We ran HSE on W₂MoS₆ (P3m1, #156) and found that its calculated direct gap Eg^dir is 1.88 eV, its calculated fundamental gap including spin–orbit effects is 1.35 eV and its calculated spin-orbit-corrected direct band-gap energy is 1.65 eV. We ran r²SCAN+rVV10 on BaZrTe₃ (Pnma, #62) and found that its second-order elastic constant C44 is 25.7 GPa, its second-order elastic constant C55 is 21.5 GPa and its second-order elastic constant C66 is 32.8 GPa. We ran r²SCAN on SrCu₂SiP (I4mm, #107) and found that its average Bader charge of Sr is 1.37 e, its average Bader charge of Cu is -0.04 e, its average Bader charge of Si is -0.05 e and its average Bader charge of P is -1.24 e. We ran r²SCAN on SrAl₂O(BO₃)₂ (R3̄c, #167) and found that its bulk modulus is 104 GPa. When BaY₂MnS₅ (I4/mcm, #140) is calculated with r²SCAN, the first-neighbor distance r(Mn–S) is 2.33 Å, the first-neighbor distance r(Y–S) is 2.70 Å and the first-neighbor distance r(Ba–S) is 3.37 Å. We ran HSE on DyTmO₂(CN₂) (P3m1, #156) (remark: 4f levels left out) and found that its calculated energy band gap is 5.23 eV. When VOF₃ (Cm, #8) is calculated with r²SCAN+rVV10, the calculated energy band gap is 3.37 eV. When CdZnGe₂As₄ (I4̄, #82) is calculated with r²SCAN, the electron effective mass in the ab plane is 0.038 mₑ and the effective mass of electrons along the crystallographic c axis is 0.033 mₑ. When SmErS2Br2 (Pmm2) is calculated with r²SCAN+rVV10, the effective hole mass for density of states calculations is 1.6 mₑ, the hole effective density of states (Nv) at 300 K is 4.8e+19 cm^-3 and the energy offset between the first and second valence bands is 0.07 eV. We ran r²SCAN+rVV10 on BaAuSbTe₃ (P2₁/m, #11) and found that its mean Bader atomic volume of barium is 28.2 Å3, its mean Bader atomic volume of gold is 23.6 Å3, its mean Bader atomic volume of antimony is 24.5 Å3 and its mean Bader atomic volume of tellurium is 40.4 Å3. When Ba₂YO₃F (P4/nmm, #129) is calculated with r²SCAN, the volume per atom is 18.6 A^3/atom. We ran r²SCAN shifted to the HSE06 gap on Cu₂ZrTeSeS (C2/m, #12) and found that its refractive index nb at 589 nm is 3.20, its index of refraction for 589 nm light polarized perpendicular to the bc-plane is 3.53 and its real part of the refractive index for E ∥ c at 589 nm is 3.71. When HoCoGe₂ (Cmcm, #63) is calculated with r²SCAN, the ρλ along the worst axis is 40.2 ×10⁻¹⁶ Ω m². When FeP2O7 (P-1) is calculated with r²SCAN+U shifted to the HSE06 gap, the calculated absorption edge offset above Eg is 0.03 eV, the threshold energy for direct absorption of 10 per micrometer is 2.24 eV, the direct optical absorption coefficient α at λ = 589 nm is 2.7 per μm and the ideal solar cell efficiency η (thickness L = 0.5 μm, direct absorption) is 21.9 %. When gamma-ZrH (P4₂/mmc, #131) is calculated with r²SCAN, the reflectance at 450 nm is 47 %, the reflectance at 550 nm is 46 %, the reflectance at 633 nm is 49 % and the reflectance at 650 nm is 50 %. When MgHf₂Pd₃ (P4/mmm, #123) is calculated with r²SCAN, the imaginary part of the interband dielectric function at 0.5 eV is 92, the imaginary part of the interband dielectric function at 0.75 eV is 44, the imaginary part of the interband dielectric function at 1 eV is 23, the imaginary part of the interband dielectric function at 1.25 eV is 14, the imaginary part of the interband dielectric function at 1.5 eV is 12 and the imaginary part of the interband dielectric function at 2 eV is 7.7. We ran r²SCAN on Zr₄IrBi₂ (I4/mcm, #140) and found that its average Bader charge of Zr is 1.23 e, its average Bader charge of Ir is -2.26 e and its average Bader charge of Bi is -1.33 e. When BeCdGe₂P₄ (I4̄, #82) is calculated with r²SCAN with spin–orbit coupling, the SOC-induced valence-band spin splitting is 0.00 meV and the conduction-band spin splitting Δc is 0.00 meV. We ran r²SCAN on SrIrAl₂ (Cmcm, #63) and found that its E_f is -0.72 eV/atom. When SrInGa (Imm2, #44) is calculated with r²SCAN, the In 5s electron count per atom (filled states) is 1.2, the normalized first moment of the occupied In 5s projected density of states about EF is -5.99 eV, the In 5p electron count per atom (filled states) is 2.5, the normalized first moment of the occupied In 5p projected density of states about EF is -2.59 eV, the Ga 4s electron count per atom (filled states) is 1.2 and the normalized first moment of the occupied Ga 4s projected density of states about EF is -6.53 eV. When AcPtI (P-3m1) is calculated with r²SCAN+rVV10, the volume per atom is 34.8 A^3/atom. When Mg4Au5Ga (P4/mmm) is calculated with r²SCAN, the average Bader charge of Mg is 1.62 e, the average Bader charge of Au is -1.40 e and the average Bader charge of Ga is 0.50 e. We ran r²SCAN on Ti₂Pt₂Cu₂InAl (P4̄m2, #115) and found that its shear modulus μ is 44.8 GPa, its E is 123 GPa, its Poisson's ratio ν is 0.38, its mass density is 10.4 g/cm^3, its B is 169 GPa and its elastic anisotropy (universal index) is 5.3. When Hf₈C₂O (C2/m, #12) is calculated with r²SCAN, the density of states at the Fermi level with spin-orbit coupling is 0.37 per eV per atom and the SOC-corrected cohesive energy is 6.90 eV/atom.